First-principles data

Task: estimate the PBEsol ΔSCF on r²SCAN+rVV10 geometries result for a surface Mo atom (bonded to 10 Mo, and to N of the adsorbate; 0.1 Å above the adsorbate-free surface's top heavy atom; one of 4 alike) beside the adsorbed product of the step N2H4 → NH2* + NH2* (N2H4 dissociates at its N-N bond) on clean Mo(110) surface (surface coverage 0.89 nm⁻²) (remark: the product may have lower forms).
Answer: core-level Mo 3d5/2 binding energy (from the Fermi level, calibrated to one measured line) 227.74 eV and core-level Mo 3d5/2 binding-energy shift (relative to the substrate's own line) -0.16 eV

Q: What does r²SCAN+rVV10 give for the reaction Si-N + HF → Si-F + H-N of one molecule with one Si-N bond in amorphous Si₄₄N₆₂H₂₆ (a model of SiN:H at 20 at.% H concentration) (at one representative 1.76 Å Si–N bond, attacked Si coordinated by 4 N, leaving N by 1 H and 2 Si at 103° and 121° to that bond) (remark: not checked against measurements; the glass is a bond-switching model)?
A: The energy of the molecule beside the bond before it reacts (relative to the free gas and the empty glass) is -0.16 eV.

Q: What does HSE06 on r²SCAN geometries give for an O atom (bonded to 1 In, 1 Ga and 2 Zn at 1.77 to 2.38 Å) in glassy InGaZnO₄ (quenched, defect-free, sample ID 8) (remark: such values missed their lab check; a learned potential made the glass)?
A: The quadrupole coupling C_Q of ¹⁷O is -3.42 MHz.

Q: What does HSE06 give for zirconium diphosphide (Pnma, no. 62) (r2SCAN-optimized geometry with lattice parameters b < a < c)?
A: The product ρλ of resistivity and mean free path (constant mean free path, along a) is 39.3 ×10⁻¹⁶ Ω m², the product ρλ of resistivity and mean free path (constant mean free path, along b) is 54.4 ×10⁻¹⁶ Ω m², the product ρλ of resistivity and mean free path (constant mean free path, along c) is 107 ×10⁻¹⁶ Ω m² and the product ρλ of resistivity and mean free path (constant mean free path, from the conductivity's mean over directions) is 56.5 ×10⁻¹⁶ Ω m².